{"compound": "Sc2AlN3", "space_group": "#12", "method": "PBE", "computed bandgap energy [eV]": 0.40}
{"compound": "GaAlPSb", "space_group": "#160", "method": "PBEsol", "lowest optical phonon frequency at Γ (imaginary shown as negative) [cm⁻¹]": 64.93}
{"compound": "β-silicon nitride", "system": "Al_Si, Al doping level: 16.7%", "method": "mBJ", "largest atomic spin magnetic moment [Bohr magnetons]": 0.331}
{"compound": "MgSiAs2", "space_group": "Pna21", "system": "(010) surface, 4.2 Å film", "method": "PBE", "specific surface energy [J/m2]": 0.48}
{"compound": "hexagonal LaCl3", "space_group": "P63/m", "method": "LDA", "ΔH_f [eV per atom]": -2.68, "experimental value": "formation enthalpy -1073.2 kJ/mol (hexagonal)"}
{"compound": "HfSTe", "space_group": "P3m1", "system": "As substituting for Te, 1 in 9", "method": "PBE+D3(BJ)", "a [angstrom]": 3.721, "c lattice constant [angstrom]": 6.240, "average distance from the impurity site to the 3 nearest atoms [angstrom]": 2.659, "ΔV/V (per-atom volumes) [%]": -0.921}
{"compound": "4H-tin disulfide", "space_group": "#186", "system": "freestanding sheet, 1 layer thick", "method": "PET-OMat-S+D3(BJ) (machine-learned potential)", "cleaving energy [J/m2]": 0.31}
{"compound": "(100) TiNiGeSi surface", "space_group": "#31", "system": "thickness t = 7.7 Å", "method": "LDA", "work function [eV]": 4.54}
{"compound": "Ga2Al4PAs5", "space_group": "#156", "system": "V_As^× (site 2 of 5), calculated in a cell of 36 atoms", "method": "PBE", "remark": "doubtful", "net spin magnetisation per cell [Bohr magnetons]": 0.002, "largest atomic spin magnetic moment [Bohr magnetons]": 0.000}
{"compound": "(100) WMoGe2Si2 surface", "space_group": "#12", "system": "thickness t = 4.0 Å", "method": "PET-MAD-S 1.6 (machine-learned potential)", "specific surface energy [J/m2]": 1.61}
{"compound": "(11-20) LiCuClBr surface", "space_group": "#156", "system": "thickness t = 7.8 Å", "method": "r2SCAN+D3(BJ)", "valence band maximum below the vacuum level [eV]": 5.40}
{"compound": "(100) CoNiCu surface", "space_group": "#12", "system": "thickness t = 18.3 Å", "method": "PBEsol", "net magnetization [μB/atom]": 0.76}
{"compound": "(110) TiSnS4 surface", "space_group": "#74", "system": "thickness t = 10.2 Å", "method": "r2SCAN", "valence band maximum below the vacuum level [eV]": 6.53}
{"compound": "(010) PtPdGe2 surface", "space_group": "#11", "system": "thickness t = 5.5 Å", "method": "LDA", "work function [eV]": 4.85}
{"compound": "β-molybdenum ditelluride", "system": "freestanding sheet, N = 3 layers", "method": "PBE+rVV10L", "density of states N(E) averaged over approximately E_F ± 0.2 eV [states/eV per atom]": 0.329}
{"compound": "(11-20) Cd5STe4 surface", "space_group": "#160", "system": "thickness t = 9.2 Å", "method": "PBE", "specific surface energy [J/m2]": 0.18}
{"compound": "(100) CSi2 surface", "space_group": "#44", "system": "thickness t = 9.7 Å", "method": "PET-OMat-S (machine-learned potential)", "specific surface energy [J/m2]": 1.57}
{"compound": "Ge2BiSbTe5", "space_group": "Cm", "system": "(010) surface, 6.1 Å film", "method": "PBEsol", "conduction band minimum below the vacuum level [eV]": 3.82}
{"compound": "lead selenide (PbSe)", "system": "freestanding sheet", "method": "PBE", "conduction band minimum below the vacuum level [eV]": 3.05}
{"compound": "Ga5Al3Se8", "space_group": "P3m1", "system": "Cd substituting for Al (site 2 of 3), 1 in 12", "method": "r2SCAN+D3(BJ)", "a [angstrom]": 3.767, "c lattice constant [angstrom]": 32.20, "average distance from the impurity site to the 4 nearest atoms [angstrom]": 2.599, "ΔV/V (per-atom volumes) [%]": 0.327}
{"compound": "rubidium germanium chloride (RbGeCl3)", "space_group": "#11", "system": "(100) surface, thickness t = 21.9 Å", "method": "HSE06@PBE", "valence band maximum below the vacuum level [eV]": 6.43}
{"compound": "Hf3Zr2S10", "space_group": "#12", "method": "PET-MAD-S 1.6+D3(BJ) (machine-learned potential)", "lowest optical phonon frequency at Γ (imaginary shown as negative) [cm⁻¹]": 48.11}
{"compound": "AlVC2", "space_group": "P3m1", "method": "PBE", "lowest optical phonon frequency at Γ (imaginary shown as negative) [cm⁻¹]": 124.3}
{"compound": "Sb2Ge3O9", "space_group": "#176", "system": "freestanding sheet, N = 2 layers", "method": "rev-vdW-DF2", "hole effective mass (harmonic mean over directions) [m_e]": 1.819}